First-principles data

| crystal | space group | case | method | remark | result | experimental value |
|---|---|---|---|---|---|---|
| hexagonal HfWN$_{2}$ | P$\bar{6}$m2, no. 187 | - | DFT-PBE | - | elastic constant C$_{13}$ 146.5 GPa; elastic constant C$_{33}$ 589.7 GPa; elastic constant C$_{44}$ 179.0 GPa; Poisson's ratio ν$_{H}$ in the Hill approximation 0.232; longitudinal sound speed in the polycrystalline material 6.146 km s⁻¹; speed of sound (shear waves, polycrystal) 3.632 km s⁻¹ | - |
| monoclinic Hf$_{3}$ZrS$_{8}$ | P2/m, no. 10 | freestanding sheet, 2 layers | PBE+D3(BJ) | - | electron affinity χ 5.27 eV | - |
| SiHfO4 | P4/nbm | (100) surface, 10.1 Å film | revPBE | - | theoretical minimum direct band gap 4.076 eV | - |
| trigonal Cd$_{2}$SSe | P3m1, no. 156 | (11$\bar{2}$0) surface plane, 6.4 Å film | GLLB-SC | - | theoretical minimum direct band gap 3.369 eV | - |
| cubic TaC | F$\bar{4}$3m, no. 216 | (110) surface plane, 6.7 Å film | DFT (LDA) | - | average nearest-neighbor distance 2.013 Å; film thickness measured between the outermost atomic centers 5.127 Å; minimum atomic pair distance r$_{min}$ 1.997 Å | - |
| zinc-blende ZnSe | F-43m | (110) surface, 8.0 Å film | DFT-PBE | doubtful: it includes the strain energy of another functional's geometry | γ$_{surf}$ 0.29 J/m2 | surface energy = 0.6 J/m² ((110) face, fracture energy, fracture experiments) |
| orthorhombic CoNiGeSi | Pmc2$_{1}$, no. 26 | (010) surface plane, 17.2 Å film | DFT-PBE | doubtful: it includes the strain energy of another functional's geometry | γ$_{surf}$ 2.17 J/m2 | - |
| hexagonal CdTe | - | - | r²SCAN+D4 | doubtful: it includes the strain energy of another functional's geometry | enthalpy of formation -0.54 eV/atom | CdTe (zincblende, F-43m): formation enthalpy = -100 kJ/mol |